r²SCAN run on DyB2C2 (P4/mbm) (remark: 4f moments left out) finished: total magnetic moment per atom = 0.00 μB per atom
r²SCAN run on orthorhombic CaPtIn (#62) finished: G = 29 GPa, Young's modulus = 77 GPa
r²SCAN run on monoclinic LiBeF3 (lithium trifluoroberyllate) (#5) finished: G = 18.9 GPa, Young's modulus = 46 GPa
GGA-PBE run on cubic TaOs3 (#221) finished: compression modulus = 335 GPa